Calculated properties

a-InGaZnO (In:Ga:Zn = 1:1:4), Zn atom (bonded to 4 O at 1.94 to 2.02 Å) (the lower in coupling of 2 such), quenched structure 6, no defects by r2SCAN meta-GGA (remark: such values missed their lab check; a learned potential made the glass; the sign means little, as η is near 1) => C_Q(⁶⁷Zn) -12.0 MHz, η<sub>Q</sub> 0.99
non-crystalline Ga-Zn oxide of metal composition Ga:Zn = 1:5, Zn atom (bonded to 4 O at 1.99 to 2.02 Å), quenched structure 4, no defects by r2SCAN meta-GGA (remark: such values missed their lab check; a learned potential made the glass) => C_Q(⁶⁷Zn) -8.0 MHz, η<sub>Q</sub> 0.68
a-InGaZnO (In:Ga:Zn = 1:3:6), Zn atom (bonded to 4 O; 3.71 Å from the defect) at an O vacancy holding one H (charge -1; as H on metal; the missing O was bonded to 1 In, 1 Ga and 2 Zn; nearest metals Zn at 1.6 Å, Zn at 1.8 Å, Ga at 2.2 Å, In at 2.3 Å and Zn at 2.6 Å) by LAK on r²SCAN geometries (remark: such values missed their lab check; a learned potential made the glass; it may ionize in a larger cell; metals trap two of the electrons, and in HSE06 such forms are almost never as stable as charge +1) => C_Q(⁶⁷Zn) 22.0 MHz
amorphous In-Ga-Zn oxide (In:Ga:Zn = 5:1:6), Zn atom (with a share of the trapped electrons; neighbours O at 1.92, 2.04 and 2.36 Å; nearest metal Zn at 2.43 Å; 1.55 Å from the defect) at an O vacancy with one H 2.4 Å away (charge -1; as H on metal; the missing O was bonded to 1 In and 2 Zn; the metals nearest to the vacant site are Zn at 1.5 Å, Zn at 1.6 Å, In at 2.4 Å, Zn at 2.8 Å and Zn at 2.9 Å) by LAK on r²SCAN geometries (remark: such values missed their lab check; a learned potential made the glass; it may ionize in a larger cell; metals trap two of the electrons, and in HSE06 such forms are almost never as stable as charge +1) => C_Q(⁶⁷Zn) 34.3 MHz, η<sub>Q</sub> 0.68
non-crystalline Ga-Zn oxide of metal composition Ga:Zn = 2:1, Zn atom (bonded to 3 O; to 4 O without the defect; 3.72 Å from the defect) at an O vacancy holding one H (charge -1; as H on metal; the missing O was bonded to 2 Ga and 2 Zn; nearest metals Ga at 1.8 Å, Zn at 2.1 Å, Zn at 2.1 Å, Ga at 2.4 Å and Ga at 3.3 Å) by LAK on r²SCAN geometries (remark: such values missed their lab check; a learned potential made the glass; metals trap two of the electrons; includes a lasting rearrangement of the glass) => C_Q(⁶⁷Zn) 57.1 MHz
a-InGaZnO (In:Ga:Zn = 1:2:1), Zn atom (bonded to 5 O at 1.96 to 2.17 Å), quenched structure 8, no defects by r2SCAN meta-GGA (remark: such values missed their lab check; a learned potential made the glass) => C_Q(⁶⁷Zn) -17.6 MHz, η<sub>Q</sub> 0.60
amorphous In-Ga-Zn oxide (In:Ga:Zn = 1:1:2), Zn atom (bonded to 4 O; 3.53 Å from the defect) at an O vacancy (charge +2; the missing O was bonded to 2 In and 1 Ga; nearest metals In at 2.3 Å, In at 2.3 Å, Ga at 3.2 Å, Ga at 3.3 Å and Ga at 3.3 Å) by HSE06 on r²SCAN geometries (remark: such values missed their lab check; a learned potential made the glass; includes a lasting rearrangement of the glass) => C_Q(⁶⁷Zn) 27.8 MHz
a-InGaZnO (In:Ga:Zn = 10:1:1), Zn atom (bonded to 5 O; 3.86 Å from the defect) at an O vacancy holding one H (charge +1; as H on metal; the missing O was bonded to 3 In and 1 Ga; nearest metals Ga at 1.9 Å, In at 2.3 Å, In at 2.5 Å, In at 2.8 Å and In at 3.5 Å) by r2SCAN meta-GGA (remark: such values missed their lab check; a learned potential made the glass) => C_Q(⁶⁷Zn) 15.7 MHz, η<sub>Q</sub> 0.21
amorphous In-Zn oxide (In:Zn = 1:3), Zn atom (bonded to 3 O at 1.85 to 1.91 Å), defect-free, quenched sample 6 by HSE06 on r²SCAN geometries (remark: such values missed their lab check; a learned potential made the glass) => C_Q(⁶⁷Zn) 55.5 MHz
amorphous InGaZnO4 of low density (5.24 g/cm³), Zn atom (bonded to 5 O; 3.42 Å from the defect) at interstitial H (charge +1; as a hydroxyl; nearest metals Ga at 2.4 Å, In at 2.6 Å, Zn at 2.7 Å, Ga at 2.9 Å and Zn at 3.4 Å) by LAK on r²SCAN geometries (remark: such values missed their lab check; a learned potential made the glass) => C_Q(⁶⁷Zn) 17.5 MHz
a-InGaZnO (In:Ga:Zn = 3:1:2), Zn atom (bonded to 4 O; 3.96 Å from the defect) at an O vacancy with one H 4.0 Å away (charge -1; as H on metal; the missing O was bonded to 2 In and 2 Zn; the metals nearest to the vacant site are In at 1.3 Å, In at 1.7 Å, In at 2.8 Å, Zn at 3.8 Å and Ga at 3.8 Å) by HSE06 on r²SCAN geometries (remark: such values missed their lab check; a learned potential made the glass; metals trap two of the electrons, and in HSE06 such forms are almost never as stable as charge +1) => C_Q(⁶⁷Zn) 30.7 MHz
non-crystalline In-Zn oxide of metal composition In:Zn = 1:5, Zn atom (bonded to 4 O at 1.94 to 2.03 Å) (the 3rd highest in coupling of 3 such), quenched structure 6, no defects by HSE06 on r²SCAN geometries (remark: such values missed their lab check; a learned potential made the glass) => C_Q(⁶⁷Zn) 12.7 MHz
a-InGaZnO (In:Ga:Zn = 1:4:1), Zn atom (bonded to 4 O at 1.97 to 2.04 Å), quenched structure 6, no defects by r2SCAN meta-GGA (remark: such values missed their lab check; a learned potential made the glass) => C_Q(⁶⁷Zn) 30.4 MHz, η<sub>Q</sub> 0.42
non-crystalline Ga-Zn oxide of metal composition Ga:Zn = 1:2, Zn atom (bonded to 4 O; 3.34 Å from the defect) at an O vacancy (charge 0; the missing O was bonded to 1 Ga and 2 Zn; nearest metals Zn at 1.6 Å, Zn at 1.6 Å, Ga at 1.6 Å, Zn at 3.3 Å and Zn at 3.4 Å) by HSE06 on r²SCAN geometries (remark: such values missed their lab check; a learned potential made the glass) => C_Q(⁶⁷Zn) 15.9 MHz
a-InGaZnO (In:Ga:Zn = 2:3:1), Zn atom (bonded to 4 O; 2.97 Å from the defect) at an O vacancy (charge +2; the missing O was bonded to 2 In and 1 Ga; nearest metals In at 1.7 Å, Ga at 2.1 Å, In at 2.5 Å, Ga at 2.8 Å and Zn at 3.0 Å) by HSE06 on r²SCAN geometries (remark: such values missed their lab check; a learned potential made the glass; includes a lasting rearrangement of the glass) => C_Q(⁶⁷Zn) 28.7 MHz
non-crystalline In-Zn oxide of metal composition In:Zn = 1:1, Zn atom (bonded to 3 O; to 4 O without the defect; 1.80 Å from the defect) at an O vacancy (charge 0; the missing O was bonded to 1 In and 2 Zn; nearest metals In at 1.2 Å, Zn at 1.8 Å, Zn at 1.8 Å, In at 3.4 Å and Zn at 3.5 Å) by HSE06 on r²SCAN geometries (remark: such values missed their lab check; a learned potential made the glass) => C_Q(⁶⁷Zn) -15.8 MHz